Calculated properties

r²SCAN gives NaSeO2Cl (P2_1/m) an enthalpy of formation of -1.20 eV per atom.
When CrI2 (phase not stated) is measured, the density is 5.196 g/cm³. r2SCAN+U+rVV10 gives CrI2 (Cmc2_1) a G-modulus of 10.0 GPa, an E of 25.3 GPa, a Poisson ratio (ν) of 0.26, a D_calc of 5.02 g/cc, a K of 15.5 GPa and a universal anisotropy index A^U of 1.7.